Simulation summary

compound	symmetry	case	method	remark	result
Cl segregant at the N-terminated Mo(110)/WC-type TaN(0001) coincidence interface	-	most compressed Mo site substituted (one solute per 1.05 nm²), 15:14 commensurate cells, misorientation 0.4°, TaN strains 1.4% and -0.7%	r2SCAN	not checked against measurements; an idealized interface, with no sites tried inside the TaN	segregation energy from substitutional solution in bulk molybdenum (negative when the solute is bound) -0.71 eV
gas-phase reaction [GaCl2(OAc)]2 → 2 GaCl2(OAc)	-	-	a collision-limit estimate on ωB97M(2)//PBE0-D3(BJ)	not checked against measurements	log10(k∞,max/s⁻¹) at 200 °C 9.5; log10(k∞,max/s⁻¹) at 300 °C 11.5; log10(k∞,max/s⁻¹) at 400 °C 12.9
α-cristobalite SiO2(101) with 4.9 single silanols per nm²	-	C atom (in a molecule with no bond to the surface; bonded to 3 H and N; one of 4 alike) of intact adsorbed SiMe2(NMe2)2, coverage 0.61 per nm²	r2SCAN ΔSCF on r2SCAN+rVV10 geometries	its lab check passed, but had no case like this	C 1s binding energy (referenced to the vacuum level of the adsorbate-free surface, calibrated to one measured line) 291.12 eV
iridium monosilicide	No. 62	freestanding 0.55 nm (100) film, 6 atomic layers thick, terminated on each side by Si 1.00 Å above the next Ir plane before relaxation, current in the [010] direction at 300 K	PBEsol on rescaled r2SCAN geometries	not checked against measurements	Sharvin conductance per width G_Sh/W at a Fermi-level offset of -0.2 eV 5.60 G₀/nm; Sharvin conductance per width G_Sh/W at a Fermi-level offset of -0.1 eV 5.22 G₀/nm; Sharvin conductance per width G_Sh/W at a Fermi-level offset of +0.1 eV 2.38 G₀/nm; Sharvin conductance per width G_Sh/W at a Fermi-level offset of +0.2 eV 3.45 G₀/nm
amorphous phase of HfSiO₄	-	reaction Si-O + H2O → Si-OH + H-O of one molecule with one Si-O bond, single site chosen for a low-energy product: bond length 1.68 Å, Si under attack with 4 O neighbors, departing O with 2 Si neighbors and a bond angle of 130°	PBE0-D3(BJ) on r2SCAN+rVV10 geometries	barely checked against measurements; a learned potential made the glass; other bonds change too; probably about 0.2 eV too low, to judge by coupled cluster on molecules; the search is unsure in glasses with a metal	TS energy (relative to the isolated molecule and bare glass) 2.05 eV
atomic Cl adsorbed on fluorinated anatase TiO2(101), with 5.2 terminal F and 5.2 bridging F per nm²	-	surface coverage 0.86 /nm²	RPBE-D3//r2SCAN+rVV10	not checked against measurements	adsorption energy, negative when adsorption is favourable -0.14 eV; E_ads (vs. ½ Cl₂) 1.15 eV
the reaction CH3I* → CH3* + I* on W(110)	-	-	RPBE//rev-vdW-DF2	-	forward activation barrier from the adsorbed reactant 0.36 eV; apparent activation barrier, referenced to the gas-phase reactant -0.17 eV
H interstitial in amorphous In-Ga-Zn-O (In:Ga:Zn = 5:1:3)	-	charge state +1, H forms a hydroxyl on an O with two In neighbours (2.18, 2.20 Å) and one Zn (2.33 Å), nearest other O 1.88 Å from H	r2SCAN	a learned potential made the glass; this method's wavenumbers just missed their lab check	O-H stretching mode frequency (harmonic) 3401 cm^-1; O-H bond length 0.983 Å; net Bader charge of H 0.60 e
nickel monoaluminide	No. 221	equitriaxial tensile stress state	r2SCAN	not checked against measurements; in r2SCAN an instability sets in before the peak	theoretical isotropic tensile strength σ_th (first peak in true stress) 29.4 GPa; mean linear strain ε_eng at σ_peak 16 %; ideal-strength-to-triaxial-modulus ratio σ_id/(3B) 0.055
amorphous InGaZnO4 (cooled at 270 K/ps)	-	24 Ga atoms, defect-free, quenched sample 8	r2SCAN with semicore states	such values missed their lab check; a learned potential made the glass	site-averaged absolute value of C_Q for ⁷¹Ga (all Ga sites) 18.3 MHz; ⁷¹Ga QCC C_Q (mean magnitude over the 17 atoms with oxygen coordination number 4) 18.2 MHz; ⁷¹Ga QCC C_Q (mean magnitude over the 6 atoms with oxygen coordination number 5) 20.2 MHz
prereaction complex for the ligand exchange MoCl₄(g) + SiH(CH₃)₃(g) → MoHCl₃(g) + SiCl(CH₃)₃(g)	-	2S+1 = 3	ωB97X-D3(BJ)	-	Si-Cl internuclear distance for the bond formed in going from reactants to products 3.55 Å; Mayer bond index of the Si-Cl bond that the reaction creates 0.02
bare Ru(0001)	-	Si atom (bonded to 3 C and Cl) of intact adsorbed SiMe3Cl, coverage 0.99 per nm²	r2SCAN on r2SCAN+rVV10 geometries	at best metastable, as a reacted form is lower	ground-state QTAIM charge of Si 2.78 e; Bader charge of Si with the core hole (hole charge included) 1.79 e; ΔN_Bader of the adsorbate (core-hole state minus ground state, overestimates charge transfer) 0.52